Calculated properties

- initially bare tetragonal SrTiO3(001), SrO-ended, after replacing 5.0 O per nm² by S, reaction O(surface) + H2S(g) → S(surface) + H2O(g), lateral cell area of 1.21 nm²: RPA@PBEsol//r2SCAN+rVV10 (remark: not checked against measurements) mean reaction energy (from zero up to this coverage) -0.76 eV
- CoH(PF3)4 adsorbed on the P-precovered (5.1 nm⁻²), Co/Si-terminated CoSi(100) surface, simulation cell of 1.56 nm² in the surface plane: r2SCAN+rVV10//rev-vdW-DF2 (remark: the same calculation in rev-vdW-DF2 missed its lab check on clean surfaces; the slab's lower magnetic state isn't used) adsorption energy (negative if bound) -0.61 eV, change in adsorption energy from the clean surface (positive if weaker) 0.22 eV
- bare WC(0001), ending in W, ordered monolayer of the thiol C18H38S (R-SH → RS* + ½ H2, R = octadecyl), 3.9 molecules per nm², 2 per cell: BEEF-vdW on rev-vdW-DF2 geometries (remark: not checked against measurements) reaction energy per molecule (from the uncoated surface and the gas, negative if favourable) -3.21 eV, work function of the uncoated surface 5.11 eV
- a-In–Ga–Zn–O with cation ratio In:Ga:Zn = 2:1:2, O atom (bonded to 2 In and 2 Zn; 3.14 Å from the defect) at an O vacancy holding one H (charge -1; as H on metal; the missing O was bonded to 3 In and 1 Ga; nearest metals Ga at 1.8 Å, In at 2.2 Å, In at 2.4 Å, In at 2.5 Å and Ga at 3.4 Å): LAK on r2SCAN geometries (remark: such values missed their lab check; a learned potential made the glass; it may ionize in a larger cell; metals trap two of the electrons, and in HSE06 such forms are almost never as stable as charge +1; the sign means little, as η is near 1) quadrupole coupling C_Q of ¹⁷O -1.77 MHz
- Cu2O (Pn-3m), Cl on O's site next to a vacancy of Cu, in its lowest form at each charge: HSE06 (remark: the supercell may bias an open shell's anisotropy; not checked against measurements) lowest principal value of the elastic dipole (positive if it expands the crystal) (charge -1, Fermi level at the valence band top) -4.5 eV, middle principal value of the elastic dipole (positive if it expands the crystal) (charge -1, Fermi level at the valence band top) -4.4 eV, highest principal value of the elastic dipole (positive if it expands the crystal) (charge -1, Fermi level at the valence band top) -1.2 eV
- α-cristobalite SiO2(101) with 4.9 single silanols per nm², reaction O-V(NEtMe)3* → O-VH(NEtMe)2* + MeN=CHMe (β-hydride elimination; following O-H* + V(NEtMe)4 → O-V(NEtMe)3* + HNEtMe; the grafted V is bonded to one O of the surface), 1.63 nm² cell: transition-state theory on HSE06-D3(BJ)//r2SCAN+rVV10 (remark: not checked against measurements; the products lie above the transition state) log10 of the rate constant of crossing the barrier in s⁻¹ (100 °C) -12.5, log10 of the rate constant of crossing the barrier in s⁻¹ (200 °C) -7.2, log10 of the rate constant of crossing the barrier in s⁻¹ (300 °C) -3.8, log10 of the rate constant of crossing the barrier in s⁻¹ (400 °C) -1.4
- fluorinated m-HfO2(001) with 7.6 bridging F/nm², Ti atom (bonded to 4 Cl, and to O of the surface) of intact adsorbed TiCl4, adsorption density 0.95 nm⁻²: HSE06 ΔSCF on r2SCAN+rVV10 geometries (remark: its lab check passed, but had no case like this; one of several forms of this termination; the surface is metastable, as it has a lower form; its calibration, in a metal, may not carry over; less sure, as electrons probably drifted into a level that the hole pulls down; less sure for a transition metal in a compound) core-level Ti 2p3/2 binding energy (from the vacuum level of the adsorbate-free surface, calibrated to one measured line) 464.13 eV
- V_Ga-H complex near the interface of Al2O3 on GaN(0001), interface 1 (Al2O3 on Ga-polar GaN(0001)), 0.8 Å into the GaN: r2SCAN (remark: one site in one model; shallow levels aren't counted; includes a wider rearrangement of the stack) stable charge with the Fermi level at the VBM of GaN 4 e, stable charge with the Fermi level at the CBM of GaN -2 e